DFT results

Crystal  Symmetry  Method  Remark  Onset of direct absorption at 1 per μm [eV]  Calculated onset above band gap [eV]  Onset of direct absorption at 10 per μm [eV]  Direct absorption at 589 nm [per μm]  Efficiency of an ideal solar cell 0.5 μm thick by direct absorption [%]
Li3BiI6  C2  r2SCAN+rVV10 shifted to the HSE06 gap  -  3.44  0.15  3.58  0.00  1.4
C$_5$H$_5$BrClN  Pca2$_1$  r2SCAN+rVV10 shifted to the HSE06 gap  -  4.13  0.07  4.32  0.00  0.0
Fr$_4$Mn$_3$F$_{10}$  I4/mmm  r2SCAN+U shifted to the HSE06 gap  -  6.49  1.34  7.48  0.00  0.0
yttrium oxyorthogermanate  Pnma  r2SCAN shifted to the HSE06 gap  -  5.85  0.44  6.45  0.00  0.0
C$_{13}$H$_{12}$N$_2$O  P$\bar{1}$  r2SCAN+rVV10 shifted to the HSE06 gap  -  4.19  0.02  4.28  0.00  0.0
C$_{12}$H$_{14}$CaN$_8$  P2$_1$/c  r2SCAN+rVV10 shifted to the HSE06 gap  -  5.41  0.20  5.96  0.00  0.0
Cs$_2$SiTeS$_2$  C2/m  r2SCAN+rVV10 shifted to the HSE06 gap  -  3.51  0.26  4.05  0.00  1.1
C9H12O4  P1  r2SCAN+rVV10 shifted to the HSE06 gap  -  4.55  0.00  4.70  0.00  0.0
Li$_2$Pb$_9$(P$_4$O$_{13}$)$_2$(P$_2$O$_7$)$_2$  P$\bar{1}$  r2SCAN shifted to the HSE06 gap + spin-orbit coupling  -  4.98  0.09  5.42  0.00  0.0
C$_{13}$H$_{19}$NO$_2$  Cc  r2SCAN+rVV10 shifted to the HSE06 gap  -  4.86  0.00  4.94  0.00  0.0
Rb$_6$AtCl$_5$  C2/m  r2SCAN shifted to the HSE06 gap + spin-orbit coupling  -  4.39  0.08  5.70  0.00  0.0
Hg$_2$SnF$_8$  C2/m  r2SCAN shifted to the HSE06 gap  -  4.05  0.67  5.37  0.00  0.1
Br₄I₂ThTl₂  C2/m, monoclinic  r2SCAN+rVV10 shifted to the HSE06 gap  -  4.49  0.31  4.62  0.00  0.0
Li$_2$VBr$_4$  Cmmm  r2SCAN+U shifted to the HSE06 gap  -  4.51  0.28  5.68  0.00  0.0
K$_2$LiTaO$_4$  I$\bar{4}$  r2SCAN shifted to the HSE06 gap  -  6.75  0.82  7.16  0.00  0.0
C$_{18}$H$_{20}$Ag$_2$N$_8$  P$\bar{1}$  r2SCAN+rVV10 shifted to the HSE06 gap  -  3.98  0.23  4.64  0.00  0.1
Ho$_3$CuSiS$_7$  P6$_3$  r2SCAN shifted to the HSE06 gap  4f levels left out  3.25  0.48  3.81  0.00  2.4
Na2LiCeI6  R3  r2SCAN+U shifted to the HSE06 gap  -  4.82  0.65  5.76  0.00  0.0
KNa$_2$MgH$_5$  Immm  r2SCAN shifted to the HSE06 gap  -  5.07  1.14  5.41  0.00  0.0
NaCaNbO$_4$  Cmcm  r2SCAN shifted to the HSE06 gap  -  6.04  0.34  6.74  0.00  0.0
BiTa$_7$O$_{19}$  P6$_3$22  r2SCAN shifted to the HSE06 gap + spin-orbit coupling  -  4.10  0.01  4.21  0.00  0.0
NdCoH6  R-3m  r2SCAN shifted to the HSE06 gap  4f levels left out  3.49  0.77  3.84  0.00  1.0
BiCdO2F  P21/m  r2SCAN+rVV10 shifted to the HSE06 gap  -  3.96  0.09  4.59  0.00  0.0
PrTbH$_2$Cl$_4$  P$\bar{6}$m2  r2SCAN+rVV10 shifted to the HSE06 gap  4f levels left out  5.09  0.00  5.49  0.00  0.0
Cl₆KTl₂Tm  R3̄, rhombohedral  r2SCAN+rVV10 shifted to the HSE06 gap  4f levels left out  5.20  0.11  5.50  0.00  0.0
LiAlB$_2$O$_5$  C2/c  r2SCAN shifted to the HSE06 gap  -  7.61  0.41  9.09  0.00  0.0
RaCuCmO2(BO3)  P4bm  r2SCAN shifted to the HSE06 gap  -  3.43  0.74  3.52  0.00  1.5
K$_3$Ce$_2$AcS$_6$  C2/m  r2SCAN+rVV10 shifted to the HSE06 gap  -  3.20  0.03  5.43  0.00  2.1
ordered Ba$_{0.8}$Ca$_{0.2}$F$_2$  I4/m  r2SCAN shifted to the HSE06 gap  -  8.90  0.19  9.49  0.00  0.0
MgAl$_2$Se$_2$S$_2$  R$\bar{3}$m  r2SCAN+rVV10 shifted to the HSE06 gap  -  3.77  0.48  4.70  0.00  0.9
LiThF5  I41/a  r2SCAN shifted to the HSE06 gap  -  9.41  0.05  9.57  0.00  0.0
Sr$_2$CoGaO$_5$  Cmc2$_1$  r2SCAN+U shifted to the HSE06 gap  -  3.34  0.11  3.82  0.00  1.9